At the HISS level, the H-Sn pair (H_i–Sn_Hf) in baddeleyite-type hafnium(IV) oxide (total magnetic moment 0 μB for q = +1 and 1 μB for q = 0) (remark: one charge is never the lowest (negative U); the host also self-traps holes; such values missed their lab check) shows an Eem^vert (h⁺ capture, initial q = 0) of 3.67 eV and a vertical absorption energy for exciting a valence band electron to the defect at charge +1 of 6.50 eV.
At the DD-r2SCAN level, the vacancy-Mg pair (V_Ga–Mg_Ga) in beta-gallium sesquioxide in C2/m (on the 4-fold O-coordinated Ga site (mean Ga–O 1.84 Å) and the 6-fold O-coordinated Ga site (mean Ga–O 2.00 Å), magnetic moment 1 μB in the +1 charge state and 2 μB in the 0 state, metastable configuration for charges +1 and 0) (remark: the same atoms are lower as another defect; may be a broken-symmetry spin state; one charge is never the lowest (negative U); the pair isn't bound at some charges; the host also self-traps holes; such values missed their lab check) shows an Eem^vert (h⁺ capture, initial q = 0) of 0.61 eV and a vertical absorption energy for exciting a valence band electron to the defect at charge +1 of 3.22 eV.
At the DD-r2SCAN level, a Te-on-O substitution (Te_O) in sapphire (aluminum(III) oxide) (total magnetic moment 0 μB for q = +2 and 1 μB for q = +1) (remark: such values missed their lab check) shows a vertical emission energy for recombination of a conduction band electron with the defect in charge state +2 of 3.69 eV, a vertical photoionization energy for electron emission from charge state +1 of 7.50 eV, an Eem^vert (h⁺ capture, initial q = +1) of 2.64 eV and a vertical absorption energy for exciting a valence band electron to the defect at charge +2 of 6.46 eV.